Computed values

## Ga5Al2As5Sb2 (R3m)
PBEsol results
formation energy from the elements: -0.25 eV atom⁻¹

## Cs2NaZnF6 (Fm-3m)
PBEsol results
formation energy from the elements: -2.40 eV atom⁻¹

## Cu3ZnMg2Sr2Si4 (Cm)
r2SCAN results
formation energy from the elements: -0.30 eV atom⁻¹

## Mn4NO (I41md)
HSE06 results
remark: not the ground state; doubtful: it includes the strain energy of another functional's geometry
formation energy from the elements: -0.04 eV atom⁻¹

## PdSiTe (Pca21)
r2SCAN results
formation energy from the elements: -0.29 eV atom⁻¹

## HgPb2Sn2S5 (Cm)
PBEsol results
formation energy from the elements: -0.41 eV atom⁻¹

## PtRhMn4 (F-43m)
PET-OMat-S (machine-learned potential) results
remark: not the ground state
formation energy from the elements: -0.05 eV atom⁻¹

## zinc silicon phosphide (Pna21)
HSE06 results
formation energy from the elements: -0.37 eV atom⁻¹
measured: ZnSiP2 (I-42d): formation enthalpy = -123.9 kJ/mol, or -0.321 eV/atom

## AlCuZr4 (P4/mmm)
PBEsol results
formation energy from the elements: -0.21 eV atom⁻¹

## CoZr2As2 (P63/mmc)
PET-OMat-S (machine-learned potential) results
formation energy from the elements: -0.93 eV atom⁻¹

## Ga5InZn2Sr2 (C2)
BLYP results
formation energy from the elements: -0.41 eV atom⁻¹

## CuAuAgIn (Pmm2)
SevenNet-0 (machine-learned potential) results
formation energy from the elements: -0.04 eV atom⁻¹

## TaTi4Ge5 (P4/mmm)
PET-OMat-S (machine-learned potential) results
formation energy from the elements: -0.31 eV atom⁻¹

## Cr6ZrGe6 (P6/mmm)
r2SCAN results
formation energy from the elements: -0.06 eV atom⁻¹

## ordered MoSe1.5Te0.5 (Cm)
rVV10 results
formation energy from the elements: -0.40 eV atom⁻¹

## In7LiBa2 (P-4m2)
MS0 results
remark: doubtful: it includes the strain energy of another functional's geometry
formation energy from the elements: -0.49 eV atom⁻¹

## BiAg4 (C2/m)
MS-PBEl results
formation energy from the elements: 0.05 eV atom⁻¹

## Bi2AlLa (P6/mmm)
MACE-MPA-0 (machine-learned potential) results
formation energy from the elements: -0.50 eV atom⁻¹

## Cd3SeTe2 (C222)
r2SCAN results
formation energy from the elements: -0.52 eV atom⁻¹

## SnLa2SrO6 (R-3)
LDA results
formation energy from the elements: -3.15 eV atom⁻¹

## V2MoS4Se2 (P-6m2)
LDA results
remark: doubtful: it includes the strain energy of another functional's geometry
formation energy from the elements: -1.04 eV atom⁻¹

## CrCu2Se4 (P-42m)
r²SCAN+rVV10 results
formation energy from the elements: -0.28 eV atom⁻¹

## GaFeMnTi (P-43m)
r2SCAN results
remark: doubtful
formation energy from the elements: -0.27 eV atom⁻¹

## Ca2Fe2Pb2C (C2/m)
TM results
remark: doubtful: it includes the strain energy of another functional's geometry
formation energy from the elements: 0.02 eV atom⁻¹

## In3TeSeS2 (P-1), P-1 ordering, 80% unlike pairs
PET-MAD-S 1.6 (machine-learned potential) results
formation energy from the elements: -0.60 eV atom⁻¹

## Mn2NdBaO5 (P4/mmm)
MS-B86bl results
remark: doubtful: it includes the strain energy of another functional's geometry
formation energy from the elements: -2.37 eV atom⁻¹

## Y2Pt2Ga3 (C2/m)
SevenNet-l3i5 (machine-learned potential) results
formation energy from the elements: -0.95 eV atom⁻¹

## Zn6SSeTe4 (P3m1)
MS0 results
remark: doubtful: it includes the strain energy of another functional's geometry
formation energy from the elements: -0.50 eV atom⁻¹

## PtAg7 (Fm-3m)
MACE-MPA-0 (machine-learned potential) results
formation energy from the elements: -0.01 eV atom⁻¹

## Ni2GeS4 (Fd-3m)
LDA results
formation energy from the elements: -0.45 eV atom⁻¹

## CrNbCN (P4/mmm)
PBEsol results
formation energy from the elements: -0.56 eV atom⁻¹

## Zr3S3Se2Te (P3m1)
HSE06+D3(BJ) results
remark: doubtful: it includes the strain energy of another functional's geometry
formation energy from the elements: -1.42 eV atom⁻¹